When U2H2BrCl3 (space group P3m1) is calculated with r²SCAN+rVV10, the Vzz at the Br nucleus is 3.52 ×10²¹ V/m², the (Vxx − Vyy)/Vzz at the Br site is 0.20, the magnitude of the Br quadrupole coupling constant is 26.3 MHz and the highest pure quadrupole resonance frequency of bromine is 13.2 MHz.